An In atom (neighbours O at 2.10, 2.12, 2.12 and 2.18 Å; H at 1.75 Å; nearest metal In at 3.22 Å; 1.75 Å from the defect) at interstitial H (charge -1; as H on metal; nearest metals In at 1.8 Å, In at 1.9 Å, Zn at 2.9 Å, In at 3.0 Å and Zn at 3.4 Å) in indium zinc oxide (amorphous, 2 In per 1 Zn) was studied in HSE06 on r2SCAN geometries (remark: such values missed their lab check, which had only other elements; a learned potential made the glass; usually not the lowest form at this charge; the sign means little, as η is near 1), where its ¹¹⁵In nuclear quadrupole coupling constant (C_Q) equals -285 MHz and its asymmetry η_Q of the quadrupole coupling tensor equals 0.93.

An F atom (bonded to S; one of 2 alike) of intact adsorbed SF4 on bare Rh(111) (coverage 1.01 per nm²) was studied in r2SCAN+rVV10, where its bond distance R(F–S) equals 1.62 Å and its height above the topmost non-hydrogen atom of the adsorbate-free surface equals 3.2 Å.

Within B2GP-PLYP-D3(BJ)//ωB97X-D3(BJ), the gas-phase dissociative electron attachment e⁻ + SnMe2(NH2)2 → SnMe2(NH2) + NH2⁻ (remark: not checked against measurements) is found to have an E_th (thermochemical, 0 K) of 2.53 eV.

A surface Mo atom (bonded to 10 Mo, and to C of the adsorbate; 0.1 Å above the adsorbate-free surface's top heavy atom) beside the adsorbed product of the step OMe* → H2C=O* + H* (earlier: OMe is adsorbed alone) on clean Mo(110) (surface coverage 0.89 nm⁻²) was studied in r2SCAN ΔSCF on r2SCAN+rVV10 geometries (remark: the product may have lower forms), where its binding energy of the Mo 3d5/2 photoemission line (zero at the Fermi level, calibrated using one measured line) equals 227.78 eV, its Mo 3d5/2 relative binding energy (substrate line set to zero) equals -0.12 eV, its initial-state contribution to the substrate-referenced molybdenum 3d5/2 binding-energy shift equals 0.01 eV and its final-state term of ΔE_B(Mo 3d5/2) relative to the substrate peak equals -0.13 eV.

gaseous CH3CHFCH3 (name: 2-fluoropropane) was studied in ωB97M-V//ωB97X-D3(BJ) (remark: unsure, as CCSD(T) disagrees), where its vertical ionisation energy (VIE) equals 11.81 eV.

Within PBEsol, a metal–insulator–metal stack of a-SiO2 between Ru(0001) electrodes, with 1.1 more O atoms per nm² (remark: one small model of the interface) is found to have an interfacial electron transfer into the electrode per unit area (Bader charge analysis) of -1.44 per nm².

Within r2SCAN-D4//ωB97X-D3(BJ), gaseous MgMe (name: methylmagnesium) (remark: not checked against measurements) is found to have a vertical ionisation energy (VIE) of 6.74 eV, an IP_ad of 6.73 eV, an electron affinity (vertical) of 0.68 eV, an EA_adiab of 0.74 eV and a vertical detachment energy of the anion of 0.72 eV.

SrPd4B (Pnma) (r2SCAN structure, axes b < a < c) was studied in r2SCAN + Boltzmann transport with a constant mean free path (remark: this method missed its lab check; the mean Hall coefficient's sign depends on the scattering that is assumed; the bands' parts of the mean Hall coefficient nearly cancel, so unequal scattering could change even its sign; so anisotropic that a polycrystal's value can lie far from the mean), where its weak-field ordinary Hall coefficient at 295 K with the magnetic field along the a axis equals 8.76 ×10⁻¹⁰ m³/C, its low-field ordinary Hall constant at 295 K for a field applied along the b direction (positive if hole-like) equals -1.23 ×10⁻¹⁰ m³/C, its normal Hall coefficient at 295 K in a weak magnetic field parallel to c (negative for n-type conduction) equals -7.41 ×10⁻¹⁰ m³/C and its orientation-averaged normal Hall coefficient at 295 K (low field, negative for n-type conduction) equals 0.039 ×10⁻¹⁰ m³/C.

Within HSE06 on r2SCAN geometries, As_Ge at the 90° Shockley partial in Ge (#227) (Burgers vector 1/6⟨112⟩, line along ⟨110⟩, glide plane (111), core structure: glide set, with the double-period reconstruction, one defect per 16.1 Å of line) (remark: the same calculation in r2SCAN missed its lab check in Si; an electronic state is unsure) is found to have a dislocation binding energy of the defect with charge +1, positive if attractive of 0.23 eV.

Within CCSD(T)//ωB97X-D3(BJ), the electron-attachment-induced fragmentation of vapor-phase MnO2 into MnO⁻ and neutral O (remark: not checked against measurements; some of this molecule's thresholds have a large triples correction; spin-contaminated) is found to have an E_th (thermochemical, 0 K) of 3.07 eV.

The band of the rock of CH3 bonded to N (mixed with the bend of OH bonded to Si; symmetric N-C stretch of CH3 bonded to N; the 6th highest in wavenumber of 6 such; one mode per cell) at the reacting site after the step O-H* + SiMe2(NMe2)2 → O-SiMe(NMe2)2* + CH4 on amorphous SiO2 with 4.1 OH per nm² (1.5 nm² cell) was studied in r2SCAN+rVV10 (remark: such values missed their lab check in r2SCAN+rVV10; one small patch, and a learned potential made the glass; the product may have lower forms), where its ν̃_harm equals 963 cm^-1.

Within PBE0-D3(BJ)//ωB97X-D3(BJ), gaseous RhHF2⁺ (quartet, cation of: difluorohydridorhodium) is found to have an electronic energy of the doublet relative to the quartet of 0.50 eV.

The reaction C5H7O2* + H* → Hacac at a full inhibitor layer of acetylacetone (enol) (bound by Hacac + OH* → C5H7O2* + H2O; 3.3 per nm²) on amorphous HfO2 film surface with an areal OH density of 6.7/nm² (A = 1.19 nm² per cell) was studied in r2SCAN+rVV10 (remark: one patch of a glass that a learned potential made), where its Bader charge of the reacting H atom at the transition state equals 0.64 e.

Within r2SCAN, an O atom (bonded to 1 Ga and 3 Zn; 3.53 Å from the defect) at interstitial H (charge -1; as H on metal; nearest metals Zn at 1.7 Å, Zn at 1.8 Å, Zn at 2.4 Å, Zn at 2.6 Å and Zn at 2.6 Å) in amorphous In-Ga-Zn oxide (In:Ga:Zn = 1:1:4) (remark: such values missed their lab check; a learned potential made the glass; usually not the lowest form at this charge) is found to have a C_Q (e²qQ/h) of ¹⁷O of -2.45 MHz and an asymmetry η_Q of the quadrupole coupling tensor of 0.09.

CH3CH2CH3 adsorbed on the Ru(0001) surface was studied in detailed balance with unit sticking on r2SCAN+rVV10//rev-vdW-DF2 (remark: the same calculation in rev-vdW-DF2 missed its lab check on binding energies), where its desorption rate constant at 200 °C, log10(k/s⁻¹) equals 9.7, its desorption rate constant at 300 °C, log10(k/s⁻¹) equals 10.6 and its desorption rate constant at 400 °C, log10(k/s⁻¹) equals 11.2.

Within PBEsol, a kink in a step parallel to the [001] direction on the (110) facet of W (#229) (no reconstruction, (10 5 -1) vicinal surface with 6.7 Å wide terraces and a kink-kink distance of 7.9 Å, average for 13-fold coordinated W atoms (neighbors within 3.28 Å)) is found to have a z − z_bulk (z along the outward normal of the vicinal surface) of 0.01 Å, a mean bond strain with respect to the bulk crystal of -0.6 % and a mean energy of the filled d states (E_F set to zero) of -3.05 eV.

Within r2SCAN+rVV10, one triplet O2 molecule in Si28B24N54C8H10 model of amorphous SiBCN with 8 at.% hydrogen (in the ring of 7 Si, 4 B and 11 N atoms forming one cell's bottleneck, centered 1.86 Å from the closest atom of the undeformed glass, with a closest contact of 2.14 Å between O and H) (remark: the glass is a bond-switching model; the search can miss sites where the gas takes an electron or reacts; for the intact gas, which may also react with the glass) is found to have a site-to-site jump distance across the barrier of 6.3 Å, a Δr_max of the glass atoms (initial to final state of the jump) of 0.1 Å, a single-jump E_a from the less stable side (coarser settings) of 1.09 eV and a ΔE‡ for that one hop from the deeper to the shallower site (coarser settings) of 1.09 eV.

A full inhibitor layer of aniline (bound by aniline → C6H6N* + H*, opening a bond of the surface) on a-Si3N4 surface at coverages of 4.3 nm⁻² for F and 4.3 nm⁻² for NH (1.16 nm² supercell, coverage of 3.4 molecules/nm²) was studied in r2SCAN+rVV10 (remark: this method missed its lab check on layers' densities and losses; one patch of a glass that a learned potential made; the slab has a lower form; this layer may not form), where its mean reaction energy, ΔE_rxn, per molecule equals -1.26 eV and its adsorption reaction energy of the weakest-bound molecule in the layer (negative = exothermic) equals -0.93 eV.

Within r2SCAN, an In atom (bonded to 5 O at 2.06 to 2.26 Å) in InGaZnO4 (amorphous, quench rate = 3 K/ps) (quenched sample no. 2, free of defects) (remark: such values missed their lab check, which had only other elements; a learned potential made the glass) is found to have a ¹¹⁵In nuclear quadrupole coupling constant (C_Q) of -218 MHz and an asymmetry η_Q of the quadrupole coupling tensor of 0.83.

Within RPBE on r2SCAN+rVV10 geometries, a shorted FeCAP made of (001)-oriented Pca21 Hf0.5Zr0.5O2 and Mo(110) electrodes (8 cation planes thick, ordered alloy, bcc Mo strained to fit the film, abrupt single-domain model, polarization counted from cubic fluorite, with 1 O added for each outermost cation at its top interface, at the top electrode) (remark: the same calculation in r2SCAN+rVV10 missed its lab check; includes any change in the interface's bonding) is found to have a switching-induced shift of the electron injection barrier (P away from minus toward the electrode) of 0.32 eV.

Within r2SCAN, Cl substituting for Sc at the coincidence interface of Al3Sc(111) with O-terminated α-quartz SiO2(0001) (substituting for Sc 0.8 Å from the interface plane, one solute atom per 0.87 nm², matched at 3:4 surface cells, rotated by 30°, SiO2 strained by 1.7% and 1.7%) (remark: not checked against measurements; an idealized interface, with no sites tried inside the SiO2; the partner has distorted; a lower structure may exist; the solute relaxes over 1 Å off that site) is found to have a ΔE_seg from a substitutional site in bulk Al3Sc (negative = attractive) of -3.62 eV.

Within ωB97M-V//ωB97X-D3(BJ), the gas-phase ion-pair dissociation e⁻ + InH2F → InH2⁺ + F⁻ + e⁻ (remark: not checked against measurements) is found to have an E_th (thermochemical, 0 K) of 8.42 eV.

A H dopant on an O site in α-Al2O3 (#167) (1E20 defects/cm3 of charge -1, H shifted off its lattice site (interstitial-like, adjacent vacancy), no phonon scattering by carriers, direction-averaged) was studied in r2SCAN + T-matrix and Boltzmann transport (remark: this method missed its lab check on dopants that give free carriers), where its κ_lat at room temperature with the defects modeled as pure mass disorder equals 39.1 W/m-K.

Within ωB97X-D3(BJ), gaseous NiH2⁺ (doublet, rearranged, cation of: nickel dihydride) is found to have a mode 1 harmonic frequency (3 modes sorted low to high) of 1198 cm^-1, a mode 2 harmonic frequency (3 modes sorted low to high) of 1413 cm^-1 and a mode 3 harmonic frequency (3 modes sorted low to high) of 3858 cm^-1.